Calculated properties

With r2SCANh, we obtain for CsAuTe (space group Cmcm) a theoretical bandgap of 2.45 eV. With HSE06 hybrid DFT, we obtain for Mg4Co8Al3Si (space group Pm-3m) a theoretical bandgap of 0.00 eV. With DFT (PBEsol), we obtain for IrRh2Co2Pt3 (space group Fmmm) a cell volume per atom of 13.5 Å³ per atom. With MS1, we obtain for Sc8AsP5Te2 (space group Immm) (remark: doubtful: it includes the strain energy of another functional's geometry) a formation energy from the elements of -1.47 eV atom⁻¹. With DFT (PBEsol), we obtain for Sc5Sb4Se (space group I4/m) (+0.75% uniaxial strain along [100]) a cell volume per atom of 23.6 Å³ per atom. With r2SCAN+D3(BJ), we obtain for ordered Zr0.25Ti0.75S2 (space group R-3m) a bulk modulus B0 of 40 GPa. With r2SCAN meta-GGA, we obtain for Na4SrAs2 (space group R-3m) a formation energy from the elements of -0.74 eV atom⁻¹. With r2SCAN meta-GGA, we obtain for CsAlAsH (space group P3m1) (+2.4% equibiaxial strain in (0001), other strain components zero) a harmonic average of the effective mass of holes over crystal directions of 1.177 mₑ, a total energy per atom referenced to zero strain of 8.810 meV atom⁻¹ and an average in-plane normal stress (+ tensile, − compressive) of 2.255 GPa. With MACE-MPA-0 (machine-learned potential), we obtain for ZrPd3Ge2Si2 (space group Pm) (remark: doubtful: it relaxed to a cell whose proportions differ from the given one's by over 8%) a formation energy from the elements of -0.44 eV atom⁻¹. With AM05, we obtain for MgAg2ZrSe4 (space group I-4) (+3.6% biaxial strain in the (001) plane, other dimensions held) a theoretical direct band gap of 1.998 eV. Calculations on LaNi4Ag (space group F-43m) (on the lattice of LaPt4Ag) with PBEsol+SOC yield a mean density of states in a window of roughly ±0.2 eV centred on EF of 1.338 states/eV per atom, a maximum site-projected spin moment of 0.378 μB and a maximum absolute m_orb over all atomic sites of 0.055 μB. Calculations on Sc2InSe (space group R3m) with r2SCAN meta-GGA yield a formation energy from the elements of -1.09 eV atom⁻¹. With HISS, we obtain for IrMn (space group P4/mmm) (+1.5% equibiaxial strain in (001), other strain components zero) a mean density of states in a window of roughly ±0.4 eV centred on EF of 0.566 states/eV per atom, a spin polarisation of the electronic states near the Fermi level of -27.50 % and a maximum site-projected spin moment of 4.144 μB. Calculations on Ni2Ge (space group P-62m) with rev-vdW-DF2 yield a mean density of states in a window of roughly ±0.2 eV centred on EF of 0.362 states/eV per atom. Calculations on C4H5N3Te (space group P-1) with rVV10 yield a theoretical direct band gap of 2.443 eV. Calculations on Sn3Be2Se3Te2 (space group R3m) (at p = 4 GPa) with LAK yield a theoretical bandgap of 0.00 eV.